According to DD-RSH-CAM, monoclinic Rb2I3Br (C2/m, monoclinic) (with the lattice vectors of K2I3Br) has a theoretical smallest valence-to-conduction band gap at the same k-point of 4.371 eV.
According to HSEsol, orthorhombic Si2CAs4 (Aea2, orthorhombic) has a theoretical smallest valence-to-conduction band gap at the same k-point of 0.981 eV.
At the HSE06+D3 level, CuC2N3 (Cmcm) (-2% uniaxial strain along [001]) shows a theoretical smallest valence-to-conduction band gap at the same k-point of 4.139 eV.
According to PBEsol, monoclinic In2Ga3P4Sb (Cm, monoclinic) has a theoretical smallest valence-to-conduction band gap at the same k-point of 0.596 eV.